First-principles data

r²SCAN+U run on monoclinic Sr2LaMoO6 in C2/m, #12 finished: average spin moment per Mo atom including induced moments = 1 μB
r²SCAN+U run on monoclinic Sr3Co2RhO9 in C2, #5 finished: calculated bandgap energy = 0.27 eV
r²SCAN run on orthorhombic CrCoB in Pnma, #62 finished: magnitude of C_Q(Co) = 24.7 MHz, highest-frequency Co NQR line = 4.92 MHz, boron electric field gradient (V_zz) = 0.40 ×10²¹ V/m², EFG asymmetry (B) = 0.45, magnitude of C_Q(B) = 0.388 MHz, highest-frequency B NQR line = 0.200 MHz
r²SCAN run on Mg2Au4ZnIn in R-3m finished: L* = 93, CIELAB a* (+ red, − green) = -2, b* coordinate in CIELAB colour space = -1, C* (CIELAB color) = 2